Computed values

Br$_5$Sn$_2$Tl(102) slab [I4/mcm], Sn-terminated, with Br beneath by r2SCAN+rVV10 → tensile surface stress τ averaged over in-plane directions 0.0 N/m
Fe$_3$MnSi$_8$(104) slab [P4/mmm], terminated by 4 Si, with MnFe$_3$ beneath by r²SCAN → tensile surface stress τ averaged over in-plane directions 0.1 N/m
Nb$_4$S$_2$Se$_2$Ta(100) slab [C2/m], S-terminated, with Nb beneath by r²SCAN → tensile surface stress τ averaged over in-plane directions -0.7 N/m
Cl$_2$Cr(100) slab [Pnnm], Cl-terminated, with Cr beneath by r2SCAN+U → tensile surface stress τ averaged over in-plane directions 0.2 N/m